hexagonal LiZnSb (P6_3mc) | r2SCAN | elastic stiffness constant C11: 99.9 GPa | elastic stiffness constant C12: 43.0 GPa | elastic stiffness constant C13: 18.0 GPa | elastic stiffness constant C33: 106 GPa | elastic stiffness constant C44: 28.3 GPa
tetragonal SrLaAlO4 (I4mm), p-type carriers | HSE06 with spin–orbit coupling | thermopower S with 1e+18 carriers/cm³ at 900 K: 837 uV/K | thermopower S with 1e+19 carriers/cm³ at 900 K: 638 uV/K | thermopower S with 1e+20 carriers/cm³ at 900 K: 440 uV/K | thermopower S with 1e+21 carriers/cm³ at 900 K: 246 uV/K
orthorhombic LaZn3As3 (Pnma) | r2SCAN | vibrational Helmholtz free energy at 50 K: 25 meV per atom | vibrational Helmholtz free energy at 100 K: 20 meV per atom | vibrational Helmholtz free energy at 200 K: -4 meV per atom | vibrational Helmholtz free energy at 298 K: -38 meV per atom | vibrational Helmholtz free energy at 600 K: -188 meV per atom | vibrational Helmholtz free energy at 1000 K: -446 meV per atom
trigonal YInTeO6 (P-31c) | r2SCAN | √⟨u²⟩ per Cartesian component for Y at 0 K: 0.036 Å | √⟨u²⟩ per Cartesian component for In at 0 K: 0.034 Å | √⟨u²⟩ per Cartesian component for Te at 0 K: 0.028 Å | √⟨u²⟩ per Cartesian component for O at 0 K: 0.055 Å